First-principles data

With PBEsol at r2SCAN's lattice, we obtain for interstitial O in cubic Y2O3 (Ia-3) (charge +2, C1 symmetry) an interatomic distance d_O–O from the defect O, averaged over 2 adjacent O atoms of 1.465 angstrom.